Q: What does PBE+U give for Li3Fe4NbO8 (space group C2/m)?
A: The largest local magnetic moment (spin contribution) is 3.730 μ_B.

Q: What does PBE+U give for NiTe2V2O10 (space group P-1)?
A: The largest local magnetic moment (spin contribution) is 1.790 μ_B.

Q: What does r2SCAN meta-GGA give for LiAgMn2F6 (space group P21/m)?
A: The largest local magnetic moment (spin contribution) is 4.610 μ_B.

Task: estimate the LDA+U result for a 2D sheet of NiClI (+2.4% in-plane biaxial strain) (remark: doubtful).
Answer: largest local magnetic moment (spin contribution) 1.538 μ_B